Calculated properties

Calculations on trigonal CaSnCl6 (space group P312) with GGA-PBEsol yield a lowest ω_opt(Γ) (< 0 if imaginary) of 61.26 cm⁻¹, an average high-frequency dielectric constant of 3.432 and a mean long-wavelength refractive index of 1.853.
Calculations on trigonal Ti3MoCo2 (space group P-3m1) with PET-OMat-S (machine-learned potential) yield a lowest ω_opt(Γ) (< 0 if imaginary) of 187.8 cm⁻¹.
With PET-OMat-S (machine-learned potential), we obtain for orthorhombic ordered Mg0.5Cd0.5CuO2 (space group Cmmm) a lowest ω_opt(Γ) (< 0 if imaginary) of -291.6 cm⁻¹.
With GGA-PBEsol, we obtain for tetragonal La2FeIr4Pb3 (space group P-4m2) a lowest ω_opt(Γ) (< 0 if imaginary) of 21.78 cm⁻¹.
Calculations on BaCaSb (space group P4/nmm) with PET-MAD-S 1.6 (machine-learned potential) yield a lowest ω_opt(Γ) (< 0 if imaginary) of 56.99 cm⁻¹.
Calculations on MnIrCoGe (space group F-43m) with MACE-MPA-0 (machine-learned potential) yield a lowest ω_opt(Γ) (< 0 if imaginary) of 149.7 cm⁻¹.
With PET-OMat-S (machine-learned potential), we obtain for Rh3Co5 (space group I-4m2) a lowest ω_opt(Γ) (< 0 if imaginary) of 124.5 cm⁻¹.
With r²SCAN, we obtain for cubic PuNi3 (space group Pm-3m) (remark: doubtful) a lowest ω_opt(Γ) (< 0 if imaginary) of 117.1 cm⁻¹.